According to BLYP, the (11-20) surface of PdNiF2 [R-3m] (5.7 Å film) has a magnetic moment per atom of 0.39 μB per atom. At the PET-MAD-S 1.6 (machine-learned potential) level, monoclinic Ba2PdGa2 [C2/m, No. 12] (remark: without LO-TO splitting) shows a highest phonon wavenumber at q = 0 (without LO–TO splitting) of 165 cm⁻¹. According to MS-PBEl, Hf4ZnN2 [P21/m] has an average DOS within approximately ±0.4 eV of the Fermi level of 0.314 states/eV per atom. At the mBJ level, monoclinic CsTlO2 [C2/m, No. 12] shows a theoretical E_gap of 1.96 eV. According to DFT-PBEsol, the (0001) surface of Fe2Al [P-3m1] (7.6 Å film) has a work function φ of 4.00 eV. According to DFT-PBEsol, tetragonal W3Mo (100) [P4/nmm, No. 129] (6.3 Å thick film) has a work function φ of 4.16 eV. At the HSE06+D3 level, monoclinic ScSbSe2S [Pm, No. 6] shows a density of 4.631 g/cm³, an avg. NN distance rNN of 2.611 Å, an a-axis length of 6.930 Å, a cell parameter along the b axis of 3.826 Å, a unit cell dimension c of 9.649 Å and a conventional-cell β of 90.47 degrees. According to WC, rhombohedral Ba2BiI [R-3m, No. 166] has a harmonic mean of the directional hole effective masses of 0.458 m0. According to DFT-HSE06, a (110) film of Pd5Sn (about 9 Å thick ({111} on the underlying cubic axes), with Cu for the outermost Pd) has a theoretical E_gap of 0.00 eV. At the r2SCAN+SOC level, orthorhombic Zr3AuC [Cmcm, No. 63] (remark: doubtful: it includes the strain energy of another functional's geometry) shows an E_form of -0.81 eV atom⁻¹. According to DFT-r2SCAN, monoclinic SrGeSe3 (001) [C2/m, No. 12] (4.7 Å thick film) has a surface energy of 0.15 J/m^2. At the optB88-vdW level, orthorhombic Sr2PtH6 (110) [Cmce, No. 64] (7.7 Å thick film) (remark: doubtful: it includes the strain energy of another functional's geometry) shows a surface energy of 0.81 J/m^2. At the DFT-r2SCAN level, PdPtSn4 [P4/mmm] shows a bulk modulus of 98 GPa. At the DFT (LDA) level, Rh substituting for Zr in cubic barium zirconium oxide [Pm-3m, No. 221] (1 out of 7) (remark: doubtful: it includes the strain energy of another functional's geometry) shows a substitutional energy of 8.42 eV. According to DFT-PBEsol, orthorhombic Li8SnGeO8 [Amm2, No. 38] has a mean electronic dielectric constant ε∞ of 3.173 and a directionally averaged long-wavelength refractive index of 1.781. At the DFT-r2SCAN level, Ir substituting for Fe in B2 iron monoaluminide (1 out of 16) (remark: doubtful) shows an a-axis length of 2.919 Å, a mean distance between the dopant and its 8 nearest neighbours of 2.568 Å and a volume change per atom of 7.335 %. At the MS1 level, monoclinic AgSbSe3 (100) [C2/m, No. 12] (6.8 Å thick film) (remark: doubtful: it includes the strain energy of another functional's geometry) shows a surface energy of 0.07 J/m^2. At the HISS level, orthorhombic CsK2Br3 (010) [Immm, No. 71] (10.3 Å thick film) shows a theoretical direct gap Eg,dir of 5.869 eV. According to r2SCAN+D3(BJ), a two-dimensional (2D) nanosheet of monoclinic Hf2ZrNbS8 [Pm, No. 6] (layer count 2) has an avg. NN distance rNN of 2.514 Å, a vertical distance between the top and bottom atoms of 8.828 Å and an average interlayer spacing of 5.871 Å. According to HISS, tetragonal ZrMn2B2 (100) [I4/mmm, No. 139] (10.1 Å thick film) has a theoretical E_gap of 0.00 eV. At the PET-MAD-S 1.6 (machine-learned potential) level, tetragonal RbCaF3 (rubidium calcium trifluoride) [P4/mbm, No. 127] shows a bulk modulus of 53 GPa. Experimentally, RbCaF3 (perovskite, Pm-3m) has a bulk modulus of 50.33 GPa (298 K, adiabatic, ultrasonic pulse). At the PBEsol+DMFT level, a neutral Cu interstitial in CaInVF6 [P312] (27-atom cell) shows a maximum dynamically screened moment of a d shell in the paramagnetic state of 2.944 μB and a largest instantaneous d-shell magnetic moment of 3.003 μB. At the DFT-HSE06 level, Rh substituting for Sc in scandium orthoaluminate perovskite (1 out of 8) shows a theoretical widest gap in the density of states around EF of 4.008 eV and a theoretical energy of the lowest unoccupied state relative to the highest occupied state of 4.008 eV. According to DFT-r2SCAN, Y5Ag2In [I4/mcm] has an average DOS within approximately ±0.4 eV of the Fermi level of 1.108 states/eV per atom.